First-principles data

1. diamond cubic Si (Fd-3m), S on Si's site next to Se on Si's site, charge 0: r²SCAN (remark: such values missed their lab check; one k-point can split like atoms by about 0.3 eV; the frozen core may make Si's shifts 10 to 20% too large) Si 2p binding-energy shift from the defect-free crystal in the initial-state approximation (average of 3 atoms 3.0 Å from the defect center) 0.69 eV, Si 2p binding-energy shift from the defect-free crystal in the initial-state approximation (average of 3 atoms 3.2 Å from the defect center) 0.60 eV, Si 2p binding-energy shift from the defect-free crystal in the initial-state approximation (average of 3 atoms 4.0 Å from the defect center) 0.15 eV, Si 2p binding-energy shift from the defect-free crystal in the initial-state approximation (average of 3 atoms 4.8 Å from the defect center) 0.01 eV, Si 2p binding-energy shift from the defect-free crystal in the initial-state approximation (average of 3 atoms 5.0 Å from the defect center) 0.02 eV